Within r2SCAN, Gd2CoAl4Ge2 in I4/mmm is found to have a bulk elastic modulus of 97 GPa.
Within r2SCAN, Pd5Se in C2/m is found to have a bulk elastic modulus of 157 GPa.
Within r2SCAN, Sr4In3Sn in Pmm2 is found to have a bulk elastic modulus of 31 GPa.
HfCoRhAl in F-43m was studied in r2SCAN, where its bulk elastic modulus equals 183 GPa.
Sr3Cu4As4 in P-3m1 was studied in r2SCAN, where its bulk elastic modulus equals 66 GPa.
Within r²SCAN+U, nickel orthovanadate in Cmce is found to have a bulk elastic modulus of 142 GPa. In experiments on it, the bulk modulus is 139 GPa (kagome staircase, orthorhombic, 298 K, third-order Birch-Murnaghan fit, hydrostatic data up to 7.6 GPa, synchrotron powder XRD).
Within r2SCAN, CaLa4Mg5 in P4/mmm is found to have a bulk elastic modulus of 32 GPa.
Sc2Ni3Al in P6_3/mmc was studied in r2SCAN, where its bulk elastic modulus equals 137 GPa.
Ba5Er8Zn4O21 in I4/m was studied in r2SCAN, where its bulk elastic modulus equals 137 GPa.
Within r2SCAN, Sr2Pt4AgIn3 in P-4m2 is found to have a bulk elastic modulus of 90 GPa.
Within r2SCAN, Nb5Ge2As in I4/mcm is found to have a bulk elastic modulus of 194 GPa.
Within r²SCAN+rVV10, C12H14N2NiO4 in C2/c is found to have a bulk elastic modulus of 38 GPa.
Within r²SCAN+rVV10, Y10C3Bi4 in I4/mmm is found to have a bulk elastic modulus of 75 GPa.
NdSBr in P2_1/c was studied in r²SCAN+rVV10, where its bulk elastic modulus equals 45 GPa.
Within r2SCAN, Sc3MgO in Pmmm is found to have a bulk elastic modulus of 78 GPa.
PdF5 in C2/c was studied in r²SCAN+rVV10, where its bulk elastic modulus equals 29 GPa.
Within r²SCAN+rVV10, Mn2TiS6 in P-3m1 is found to have a bulk elastic modulus of 40 GPa.
Within r²SCAN+rVV10, C4H6O6Zn in P21/c is found to have a bulk elastic modulus of 42 GPa.
Ba6RhPt2Au in R3 was studied in r2SCAN, where its bulk elastic modulus equals 26 GPa.
ZnMnCr4Te8 in F-43m was studied in r²SCAN+rVV10, where its bulk elastic modulus equals 59 GPa.
La2RhIr3Si4 in P-4m2 was studied in r2SCAN, where its bulk elastic modulus equals 170 GPa.
Within r2SCAN, MgZn2-type HoRe2 is found to have a bulk elastic modulus of 219 GPa.
Within r²SCAN+rVV10, Y5GeTe4 in I4/m is found to have a bulk elastic modulus of 66 GPa.
Within r2SCAN, CsK(ClO4)2 in R-3m is found to have a bulk elastic modulus of 16 GPa.
Sc3ZrRu in C2/m was studied in r2SCAN, where its bulk elastic modulus equals 78 GPa.
Zr4CO in Pnc2 was studied in r2SCAN, where its bulk elastic modulus equals 161 GPa.
Within r2SCAN, Y2Ir6B in Fm-3m is found to have a bulk elastic modulus of 239 GPa.
Within r2SCAN, Ca2Pt2Ge in C2/c is found to have a bulk elastic modulus of 85 GPa.
Within r²SCAN+U, MgFeCrO4 in P4_122 is found to have a bulk elastic modulus of 180 GPa.
TiPd8Cu2 in C2/m was studied in r2SCAN, where its bulk elastic modulus equals 182 GPa.
Ba3Cu2Zn2P4 in P-3m1 was studied in r2SCAN, where its bulk elastic modulus equals 64 GPa.
Nb5Ru in P4/mmm was studied in r2SCAN, where its bulk elastic modulus equals 200 GPa.